RPBE//rev-vdW-DF2 gives the reaction Si3H8* → SiH3SiH2* + SiH3* on Si-terminated PtSi(011) (axes b < a < c) precovered with 5.1 F per nm² (slab cell with a surface area of 1.58 nm²) (remark: not checked against measurements; it may split as it lands) a reaction energy for separately adsorbed reactants and products of 0.01 eV.
DD-RSH-CAM gives a substitutional Ba impurity at the Al site in Al7 N8 Sc1 in Cm (alloy with ordered site occupancy, 2a crystallographic site with 4 adjacent nitrogen atoms, 1.91 Å away on average) (remark: a lower state may be missing; this method missed its lab check) an ε(+2/+3) − Ev of 0.62 eV, an Ec − ε(+2/+3) of 5.39 eV, an ε(+1/+2) − Ev of 1.15 eV, an Ec − ε(+1/+2) of 4.85 eV, an ε(0/+1) − Ev of 1.46 eV and an Ec − ε(0/+1) of 4.54 eV.
rev-vdW-DF2 gives a bilayer of α-In2Se3-type In2Te3 (fourfold side down) midway between AbBcA BaAcB and AbBcA CbBaC stacking (site order: bottom to top, uppercase = anion) (remark: not checked against measurements; rough, as the gap is nearly or fully closed; a layer's own planes slip at some shifts, so it may keep its form only by symmetry) an electrostatic potential difference (vacuum above minus vacuum below) of -1360.5 mV.
DFT (r2SCAN) gives a Ga atom (neighbours O at 1.82, 1.84, 1.89 and 1.91 Å; nearest metal Ga at 2.95 Å) in amorphous In-Ga oxide (In:Ga = 1:5) (defect-free, quenched sample 5) (remark: not checked against measurements; a learned potential made the glass) a Ga 1s XPS binding energy shift (initial-state approximation) referenced to the mean of all Ga sites in the defect-free film of 0.09 eV.
LAK on r²SCAN geometries predicts that an H atom (neighbours In at 1.81 Å (which has 4 O), In at 1.94 Å (5 O); nearest O at 2.61 and 2.69 Å) at an O vacancy holding one H (charge +1; as H on metal; the missing O was bonded to 3 In; nearest metals In at 1.9 Å, In at 2.1 Å, In at 2.3 Å, In at 3.1 Å and Ga at 3.3 Å) in amorphous 2:1:1 indium-gallium-zinc oxide (remark: such values missed their lab check, which had only other elements; a learned potential made the glass) has a ²H quadrupole coupling constant C_Q of 0.061 MHz and an electric field gradient asymmetry parameter of 0.29.
DFT (r2SCAN) gives N1 Zr1 in Fm-3m (under uniaxial tension along [111], all other stress components relaxed) (remark: not checked against measurements; approximate; only a few wavevectors were tested) an ideal strength (true stress, limited by phonon instability) of 58.8 GPa and a critical engineering tensile strain εc for the first lattice instability of 19.0 %.
binary-encounter-Bethe (BEB) theory on Hartree-Fock orbitals with an ωB97M-V threshold predicts that gaseous Ir(NH2)2 (name: diamidoiridium) (remark: not checked against measurements) has a total electron-impact ionization cross section Q_ion(10 eV) of 0.213 Å² and a total electron-impact ionization cross section Q_ion(12 eV) of 0.851 Å².
DFT (r2SCAN) gives a periodically ordered alloy containing 1 Cd_W per 16 W lattice sites in W in Im-3m (neutral W15Cd supercell, space group Pm-3m, uniaxial tension along [100], transverse stresses relaxed) a relative change in volume ΔV/V0 under 1% tensile strain of 0.4 %, a relative change in volume ΔV/V0 under 2.5% tensile strain of 1.0 %, a relative change in volume ΔV/V0 under 5% tensile strain of 2.0 %, a relative change in volume ΔV/V0 under 7.5% tensile strain of 2.8 %, a relative change in volume ΔV/V0 under 10% tensile strain of 3.3 % and a relative change in volume ΔV/V0 under 12.5% tensile strain of 3.8 %.
hybrid DFT (HSE06) predicts that a substitutional Mo impurity at the Al site in Al1 N1 (charge +2, spin 1/2, about Cs symmetry, nucleus: N with 1 Mo at 1.95 Å and 3 Al at 1.96 Å, 1.95 Å from the atom with the most spin) has an a_iso(¹⁴N) of -2.00 MHz, a nitrogen-14 anisotropic hyperfine parameter (A∥ − a)/2 of 3.26 MHz, a ¹⁴N nuclear quadrupole coupling constant of -0.82 MHz, an asymmetry parameter η of 0.20, a Voronoi atomic spin population ρ of 0.053 electrons and a spin-up minus spin-down p occupation in the atom's PAW sphere of 0.020 electrons.
DD-PBE0 on HSE06 geometries gives a substitutional S impurity at the O site in Hf1 O4 Zr1 in Pc (polar orthorhombic phase, Hf and Zr in alternate (001) planes, charge +3, spin 1/2, on the O site with 2 Hf and 1 Zr at a mean 2.11 Å, about C1 symmetry, nucleus: Zr with 7 O at 1.97 to 2.37 Å, 4.38 Å from the atom with the most spin) (remark: this charge is never the stable one; the isotropic part is numerically unsure by about 3 MHz; the isotropic part lacks core polarization) a ⁹¹Zr Fermi contact term A_iso of -4.18 MHz.
r²SCAN on r²SCAN+rVV10 geometries predicts that an O atom (bonded to O, and to Si of the surface) of intact adsorbed O3 on dehydrated amorphous SiO2 with strained, exposed Si sites and 1.4 free OH/nm² (adsorbed at a surface density of 0.69 × 10¹⁴ per cm²) (remark: one small patch, and a learned potential made the glass; the surface is metastable, as it has a lower form) has a Q_Bader of O (ground state) of -0.66 e.
DFT (r2SCAN) predicts that an O atom (bonded to 2 In and 1 Ga; 3.98 Å from the defect) at an O vacancy holding one H (charge +1; as H on metal; the missing O was bonded to 4 In; nearest metals In at 2.1 Å, In at 2.2 Å, In at 2.3 Å, In at 2.8 Å and In at 3.8 Å) in amorphous In-Ga-Zn oxide (In:Ga:Zn = 4:1:1) (remark: not checked against measurements; a learned potential made the glass; without the cell's charged background, about 0.2 eV higher per unit of positive charge; with the core hole its sign may differ) has an O 1s XPS binding energy shift (initial-state approximation) referenced to the mean of all O sites in the defect-free film of -0.23 eV and an O 1s binding energy shift in the initial-state approximation, relative to the same atom without the defect of -0.29 eV.
PBEsol ΔSCF on HSE06 geometries gives a Si atom (bonded to 3 O at 1.66 to 1.70 Å and 1 Zr at 2.88 Å; 1.4 Å from the defect's centre; 0.9 Å into the amorphous SiO2 from the interface) at an O vacancy (charge 0; 0.3 Å into the amorphous Hf0.5Zr0.5O2 from the interface) in a stack of amorphous Hf0.5Zr0.5O2 on amorphous SiO2 (remark: atoms' shifts narrowly missed their lab check; one small model of the interface; the frozen core made Si's shifts 12% too large in test molecules) a Si 2p chemical shift from the average binding energy in the bulk-like region of the amorphous SiO2 in the absence of the defect of -1.69 eV, a Si 2p binding energy shift due to initial-state effects, relative to the line averaged over the interior of the amorphous SiO2 before the defect is introduced of -0.90 eV and a ΔBE(Si 2p), final-state component, w.r.t. avg. BE inside defect-free a-SiO2 of -0.79 eV.
transition-state theory on ωB97M-V//r²SCAN+rVV10 gives the reaction Si-H* + SbCl3 → Si-SbCl2* + HCl (ligand exchange on a hydrogen-ended surface) on Si(100)-(2×1):H, one H per surface dimer atom (in-plane supercell area 1.18 nm²) (remark: not checked against measurements; a lower path may exist) a log rate (base 10, s⁻¹ per free site) with the gas at 1 Torr as the initial state, at 100 °C of -22.5, a log rate (base 10, s⁻¹ per free site) with the gas at 1 Torr as the initial state, at 200 °C of -17.4, a log rate (base 10, s⁻¹ per free site) with the gas at 1 Torr as the initial state, at 300 °C of -14.0, a log rate (base 10, s⁻¹ per free site) with the gas at 1 Torr as the initial state, at 400 °C of -11.6, a log10[k(100 °C)/s⁻¹], starting from the adsorbed state of -17.0 and a log10[k(200 °C)/s⁻¹], starting from the adsorbed state of -10.6.
r²SCAN on HSE06 geometries gives Mo on Si's site in 3C-SiC in F-43m (3C polytype, charge 0, spin 1, about Td symmetry, nucleus: Si with 4 C at 1.87 to 1.89 Å, 3.12 Å from the atom with the most spin, mean of 12 alike) a Voronoi atomic spin population ρ of 0.020 electrons.
HSE06 ΔSCF gives an As atom (bonded to 1 H at 1.52 Å, 1 Ga at 2.50 Å and 1 In at 2.65 Å; bonded to the added H; 0.8 Å into the In0.5Ga0.5As from the interface) at a regular As-As bond with added 2 H (charge 0; 1.2 Å into the In0.5Ga0.5As from the interface) in a stack of As-terminated In0.5Ga0.5As(001)/Al2O3 heterostructure (remark: atoms' shifts narrowly missed their lab check; one small model of the interface; the alloy is an ordered stand-in; atoms move off their sites) an As 3d core-level shift relative to the mean binding energy inside defect-free In0.5Ga0.5As of 0.34 eV.
r²SCAN+rVV10 gives the reaction SiH3(g) + Cl* → SiH3Cl(g) (abstraction by a radical) at a surface Ge atom on chlorine-terminated Ge(110) surface (in-plane supercell area 1.36 nm²) (remark: this method missed its lab check on barriers; includes the strain of a crowded layer; no saddle was found) an activation barrier from the start of the path of 0.00 eV and an overall reaction barrier, maximum energy rise from any state to a subsequent state, including product desorption of 0.36 eV.
DD-r²SCAN predicts that a complex of a substitutional N impurity at the O site and a missing Ga atom in β-Ga2O3 in C2/m (Ga site: 4-fold O coordination, mean distance 1.84 Å, O site: 3-fold Ga coordination, mean distance 1.87 Å, net moment 0 μB (q = +2) and 1 μB (q = +1)) (remark: one charge is never the lowest (negative U); the same atoms are lower as another defect; it has rearranged away from the named sites; from an extrapolated curve; such barriers missed their lab check, and real ones can be far lower) has an electron capture barrier Eb (classical, CCD, initial charge state q = +2) of 0.06 eV.
DFT (r2SCAN) gives As on Te's site next to P on Te's site in zinc-blende CdTe in F-43m (charge +2, C1 symmetry, further mode above the host's phonon bands: the 2nd highest of 4 calculated, largest on a Cd with 3 Te as neighbours) (remark: the defect has a further local mode, which wasn't calculated) a harmonic wavenumber of 173 cm^-1.
LAK on r²SCAN geometries predicts that a Ga atom (bonded to 4 O at 1.84 to 1.91 Å) (the lower in coupling of 2 such) in amorphous Ga-Zn-O with Ga:Zn = 1:1 (pristine structure from quench run 8) (remark: such values missed their lab check; a learned potential made the glass) has a quadrupole interaction constant C_Q of the ⁷¹Ga nucleus of -22.0 MHz.
r²SCAN ΔSCF on r²SCAN+rVV10 geometries gives a C atom (bonded to 3 H and C; one of 3 alike) of intact adsorbed AlEt3 on bare cubic TaN(100), distorted (coverage 0.65 per nm²) (remark: not checked against measurements; the thin slab distorts; the surface is metastable, as it has a lower form; the slab is probably too thin, so it may be 0.4 eV off) a core-level C 1s binding-energy shift (relative to C bonded to 3 H and C in gaseous AlEt3, after adding the adsorbate-free surface's work function) of -1.43 eV, an initial-state part of the C 1s shift (relative to C bonded to 3 H and C in gaseous AlEt3, after adding the adsorbate-free surface's work function) of 0.69 eV and a final-state (screening) part of the C 1s shift (relative to C bonded to 3 H and C in gaseous AlEt3, after adding the adsorbate-free surface's work function) of -2.12 eV.
LAK on r²SCAN geometries gives an In atom (bonded to 5 O; to 6 O without the defect; 2.47 Å from the defect) at an O vacancy (charge 0; the missing O was bonded to 2 In and 2 Zn; nearest metals In at 1.5 Å, Zn at 2.0 Å, In at 2.5 Å, Zn at 2.5 Å and Zn at 3.3 Å) in amorphous In-Zn-O with In:Zn = 1:5 (remark: such values missed their lab check, which had only other elements; a learned potential made the glass; includes a lasting rearrangement of the glass) a quadrupole coupling constant C_Q of ¹¹⁵In of -205 MHz.
RPBE on rescaled rev-vdW-DF2 geometries predicts that an interstitial hydrogen impurity just beneath the (100) face of molybdenum (H coverage 15.1 atoms/nm² (12 per cell), most weakly bound atom at its most stable site 2.15–4.3 Å below the surface, the rest staying adsorbed) (remark: the same calculation in rev-vdW-DF2 missed its lab check on pure metals) has a ΔE relative to on-surface H of 1.06 eV.
HSE06//r²SCAN+rVV10 gives a single Re adatom on monolayer MoTe2 (remark: the same calculation in r2SCAN+rVV10 missed its lab check on barriers; the adatom is metastable, as it's lower once it enters or rearranges the surface; it may sink or react before it hops; assumes that the spin changes freely along the path) a minimum activation energy for surface diffusion by hopping of 0.493 eV.
PBE0-D3(BJ) on r²SCAN+rVV10 geometries gives the reaction S-S + H2O → S-OH + H-S of one molecule with one S-S bond in amorphous GeS2 (at one 2.06 Å bond picked as typical, with the attacked S bonded to 1 S and 1 Ge, and the leaving S to 1 S and 1 Ge at an angle of 102° to the bond) (remark: a learned potential made the glass) a calculated Γ-point band gap of the cell before the molecule is introduced of 2.72 eV, a calculated Eg(Γ) of the cell in the reactant complex of 2.81 eV and a calculated supercell band gap at Γ in the product state of 2.70 eV.
PBEsol ΔSCF on r²SCAN+rVV10 geometries gives an N atom (in C8H24HfN4; bonded to 2 C and Hf, and to Si of the surface) of reacted Hf(NMe2)4 (turned into C8H24ClHfN4 (with Cl from the slab, on Si)) on (100)-oriented Si0.5Ge0.5 in the 2×1 dimer reconstruction with one chemisorbed Cl at every dimer atom (adsorbed at a surface density of 0.82 × 10¹⁴ per cm²) (remark: its lab check passed, but had no case like this; one random arrangement of the alloy; other products may be lower) a binding energy Eb of the nitrogen 1s level with respect to the vacuum level of the surface without adsorbates (calibrated to one measured line) of 404.48 eV.
optB88-vdW on rev-vdW-DF2 geometries gives an ordered monolayer of the phosphonic acid C6H6F9O3P (R-PO(OH)2 → RPO3H* + H*, R = 1H,1H,2H,2H-perfluorohexyl, H* on a surface anion) on bare monoclinic HfO2(001) (3.79 molecules per nm², 1 per cell) (remark: this kind of calculation missed its lab check; such changes were mostly too negative; the surface may rebuild to a lower form) a ΔWF upon coating (vacuum-level offset, band bending not included) of 0.13 eV.
r²SCAN with semicore states predicts that a Zn atom (bonded to 4 O at 1.98 to 2.18 Å) in amorphous 1:3:2 indium-gallium-zinc oxide (pristine structure from quench run 8) (remark: such values missed their lab check; a learned potential made the glass) has a ⁶⁷Zn quadrupole coupling constant (C_Q) of -14.2 MHz.
r²SCAN+rVV10 gives CF2 adsorbate on GaN(0001) with H atop three out of four surface Ga atoms (adsorbed as the whole molecule, 0.95 per square nanometre) (remark: the slab has an unscreened polarization field; at best metastable, as a reacted form is lower in r2SCAN+rVV10) a shortest interfacial C-Ga bond, adsorbate C to substrate Ga of 2.17 Å and a largest C-F bond length change, adsorbed minus free molecule of -0.035 Å.
LDA on r²SCAN+rVV10 geometries predicts that a shorted capacitor of wurtzite AlN (0001) between Pt(111) electrodes (8 cation planes thick, fcc Pt strained to fit the film, abrupt single-domain model, with 1/3 N added for each outermost cation at its top interface, polarized away from the top interface) (remark: the same calculation in HSE06 missed its lab check; an electrode reconstructed) has a Φn (P pointing away from the interface) of 2.25 eV, an electron barrier Φe at the interface with positive bound polarization charge of 3.09 eV, a hole Schottky barrier height with polarization pointing away from the interface of 2.10 eV and a hole Schottky barrier height with polarization pointing toward the interface of 1.27 eV.
hybrid DFT (HSE06) predicts that a substitutional Cu impurity at the Si site in N2 O1 Si2 in Cmc2_1 (net spin moment: 3 μB for charge 0, 2 μB for charge -1) (remark: such values missed their lab check) has an emission linewidth at 0 K for electron capture by the 0 charge state of 0.58 eV.
LAK on r²SCAN geometries predicts that an H atom (neighbours Ga at 1.53 Å (which has 3 O), Ga at 1.89 Å (4 O); nearest O at 2.31 and 2.39 Å) at interstitial H (charge -1; as H on metal; nearest metals Ga at 1.5 Å, Ga at 1.9 Å, Ga at 2.8 Å, In at 3.0 Å and Ga at 3.1 Å) in amorphous In-Ga-O with In:Ga = 1:2 (remark: such values missed their lab check, which had only other elements; a learned potential made the glass; usually not the lowest form at this charge) has a ²H quadrupole coupling constant C_Q of 0.099 MHz and an electric field gradient asymmetry parameter of 0.22.